compound & space group & case & functional & remark & result \\
\hline
non-crystalline As$_2$Se$_3$ & - & reaction Se-Se + HCl → Se-Cl + H-Se of one molecule with one Se-Se bond, d(Se–Se) = 2.36 Å, site selected for a low-lying TS, attacked Se (1 Se + 1 As), leaving Se (1 Se + 1 As, at 99° to the bond) & PBE0-D3(BJ) on r2SCAN+rVV10 geometries & not checked against measurements; a learned potential made the glass & energy of the molecule beside the bond before it reacts (relative to the free gas and the empty glass) 0.11 eV \\
α-quartz SiO2 & P3221 & Ge on Si's site next to interstitial F, in its lowest form at each charge & HSE06 & not checked against measurements & transition level above valence band (0/-1) 1.73 eV; pressure coefficient of the transition level's height above the valence band (0/-1) 71 meV/GPa; pressure coefficient of the transition level's depth below the conduction band (0/-1) 34 meV/GPa \\